At the GGA-PBEsol level, a Co2Cu(001) slab [#10] (12.1 Å film) shows a work function φ of 5.06 eV.
According to GGA-PBE, Ni3Pt5GeSi7 [Pm] has an atomic volume of 14.4 Å^3/atom.
At the r2SCAN+rVV10 level, NiIrSi2 [Pmn21] shows a density of electronic states g(E) within roughly 0.2 eV on either side of the Fermi level of 0.156 states/eV per atom.
At the PBE+D3(BJ) level, a two-dimensional structure of WSTe [#160] (2 layers) shows a mean nearest-neighbor separation of 2.525 Å, a thickness d from the bottommost to the topmost atom of 9.840 Å and an average layer spacing d_avg of 6.432 Å.
At the PBE+U level, the (110) surface of anatase TiO2 [I41/amd] (5.3 Å film) shows a CBM depth below vacuum of 3.72 eV. When TiO2 (anatase, I41/amd) is measured, the electron affinity is 3.9 eV.
According to revPBE, an ordered Ga0.5Al0.5N(11-20) slab [#156] (4.7 Å film) has a calculated smallest valence-to-conduction band gap at the same k-point of 1.725 eV.
At the GGA-PBEsol level, a FeTi2S4(001) slab [#12] (15.0 Å film) (remark: doubtful) shows a work function φ of 5.01 eV.
At the GGA-PBEsol level, BaSbO2Cl [#63] shows a one-third of the trace of the high-frequency dielectric tensor of 4.198 and a zero-frequency electronic refractive index (directional average) of 2.049.
At the r2SCAN+D4 level, a two-dimensional structure of Bi5SbSe9 shows a formation energy of -0.36 eV/atom.
At the PBE+D3(BJ) level, a two-dimensional structure of PdNb2S6 [#12] (2 layers) shows a cleavage energy of 0.54 J/m^2.
According to GGA-PBEsol, the (110) surface of B2 FeRh [Pm-3m] (10.5 Å film) has a spin polarisation near the Fermi level of -55.99 % and a maximum atom-resolved spin moment of 3.191 Bohr magnetons.
According to r²SCAN, a bcc gold(001) slab (11.6 Å film) has a density of electronic states g(E) within roughly 0.2 eV on either side of the Fermi level of 0.271 states/eV per atom.
At the GGA-PBE level, Pt3S2Se4 [#12] shows a density of electronic states g(E) within roughly 0.4 eV on either side of the Fermi level of 0.206 states/eV per atom.
According to GGA-PBE, HfTiV2Si8 [Cm] has a calculated density of 5.371 g/cm^3, a mean nearest-neighbor separation of 2.498 Å, a lattice parameter along the a axis of 7.047 Å, a b lattice parameter of 7.237 Å, a c-axis length of 6.933 Å and an angle between the a and c axes of the conventional cell of 104.8 degrees.
According to HSE06@PBE, a sheet of BiSbSeTe2 [R3m] (2 layers) (remark: doubtful) has an ionization potential of 4.93 eV.
According to GGA-PBEsol, a (11-20) slab of ZnSiP2 (zinc silicon phosphide) [#156] (3.7 Å film) has a mean nearest-neighbor separation of 2.190 Å, a distance between the top and bottom atomic planes of the slab of 2.678 Å and a shortest interatomic contact of 2.150 Å.
At the r²SCAN level, ordered In0.75Ga0.25N [#8] shows a CBM effective mass of 0.05 m₀.
According to vdW-DF-cx, ZrTiSeS5 [#6] has a hole conductivity effective mass (directional harmonic mean) of 0.616 m₀.
At the GGA-PBE level, the (11-20) surface of HfTiC2 [R-3m] (4.8 Å film) shows a mean nearest-neighbor separation of 2.172 Å, a distance between the top and bottom atomic planes of the slab of 3.134 Å and a shortest interatomic contact of 2.131 Å.
At the rev-vdW-DF2 level, a (010) slab of NiAl3 (nickel trialuminide) [#12] (4.2 Å film) shows a density of electronic states g(E) within roughly 0.2 eV on either side of the Fermi level of 0.474 states/eV per atom.
According to r²SCAN, MnCdV2O7 [#5] (remark: not the ground state) has a magnetic moment of 0.45 Bohr magnetons per atom.
At the GGA-PBEsol level, a substitutional Ir impurity at the Co site (next to 3 Co, 5 Fe and 4 Mn) in MnFe2Co2 [#44] (1 in 14) (remark: doubtful) shows a density of electronic states g(E) within roughly 0.4 eV on either side of the Fermi level of 1.461 states/eV per atom, a spin polarisation near the Fermi level of -4.79 %, a net μ_spin per cell of 23.75 Bohr magnetons and a maximum atom-resolved spin moment of 1.970 Bohr magnetons.
At the HSE level, a neutral P vacancy defect in ordered InAs0.25P0.75 [#215] (32-atom cell) (remark: doubtful: the moment doesn't fit the electron count, so bands are partly filled on this k-mesh) shows a calculated maximum gap around the Fermi energy of 0.362 eV, a calculated HOMO-LUMO energy gap ΔEHL of 0.000 eV, a net μ_spin per cell of 0.500 Bohr magnetons and a maximum atom-resolved spin moment of 0.034 Bohr magnetons.
According to HSE, a neutral Sn-on-Ge antisite (site 1 of 7) in SnGe7 [Pmm2] (32-atom cell) (remark: doubtful: the step to a band edge, which was taken from another method's bands, may not hold here) has a calculated HOMO-LUMO energy gap ΔEHL of 0.000 eV.
According to r²SCAN, a substitutional Cd impurity at the Al site (site 2 of 3) in MoAl5 [#182] (1 in 30) has a substitution energy E_sub of 1.51 eV.
At the GGA-PBE level, TaVH [#8] shows a density of electronic states g(E) within roughly 0.2 eV on either side of the Fermi level of 0.622 states/eV per atom and an average Fermi velocity of 4.457 10⁵ m/s.
At the GGA-PBEsol level, RuIr [#123] shows a density of electronic states g(E) within roughly 0.2 eV on either side of the Fermi level of 0.882 states/eV per atom and an average Fermi velocity of 6.972 10⁵ m/s.
According to GGA-PBE, a NbCr3C4(100) slab [#12] (14.4 Å film) has a magnetic moment of 0.46 Bohr magnetons per atom.
According to DFT-LDA, a (100) film of RuP (about 8 Å thick, with Sb for the outermost P) has a density of electronic states g(E) within roughly 0.2 eV on either side of the Fermi level of 0.766 states/eV per atom.
At the GGA-PBE level, a neutral Bi vacancy defect (site 1 of 2) in LaBi2FeO6 [#146] (30-atom cell) (remark: doubtful: the moment doesn't fit the electron count, so bands are partly filled on this k-mesh) shows a net μ_spin per cell of 11.24 Bohr magnetons and a maximum atom-resolved spin moment of 4.116 Bohr magnetons.
At the GGA-PBEsol level, a SnSi2Ge3(010) slab [#44] (18.2 Å film, hydrogen-capped) shows an E_surf with the bulk solid and H2 molecules as reference states of 0.274 J/m^2.
According to r2SCAN+D3(BJ), HgZnSeS [#160] has a GH of 20.04 GPa, a modulus of elasticity (Hill average) of 54.25 GPa, an elastic modulus C11 of 86.81 GPa, an elastic modulus C12 of 43.91 GPa, an elastic modulus C13 of 45.22 GPa and an elastic modulus C33 of 119.5 GPa.